r2SCAN meta-GGA run on Zr7AgGa2 (P4/mmm) finished: heat of formation = -0.30 eV/atom
HSEsol run on Ba3PtO4 (C2/m) finished: calculated band gap = 1.45 eV
r2SCAN meta-GGA run on ZnCoS2 (I-42d) finished: modulus of rigidity (G) = 35 GPa, tensile modulus = 92 GPa
r²SCAN+rVV10 run on Ag2BeSiSeS3 (Pc) finished: magnetic moment = 0.00 μ_B/atom
r2SCAN meta-GGA run on TiP2 (Pnma), (101) surface finished: surface energy σ = 1.17 J m⁻²
r²SCAN+rVV10 run on GaAlSe3 (Cmc21) finished: heat of formation = -0.83 eV/atom
r2SCAN meta-GGA run on Pd11Ag24Te (P1) finished: heat of formation = -0.08 eV/atom
r2SCAN meta-GGA run on ordered NiGa0.5Al0.5 (P4/mmm) finished: average volume per atom = 11.8 A^3/atom